a-InGaO (In:Ga = 1:5), O atom (neighbours Ga at 1.94 Å (which has 3 O), Ga at 1.97 Å (5 O), In at 2.22 Å (6 O), In at 2.34 Å (5 O); 2.84 Å from the defect) at an O vacancy (charge +1; the missing O was bonded to 1 In and 2 Ga; nearest metals Ga at 1.5 Å, Ga at 2.5 Å, In at 2.6 Å, In at 3.4 Å and Ga at 3.6 Å); HSE06 on r2SCAN geometries (remark: not checked against measurements; a learned potential made the glass; this form is never the stable one in HSE06); isotropic ¹⁷O hyperfine coupling -78.6 MHz; principal ¹⁷O hyperfine value (smallest in size) -69.6 MHz; principal ¹⁷O hyperfine value (middle in size) -70.0 MHz; principal ¹⁷O hyperfine value (largest in size) -96.3 MHz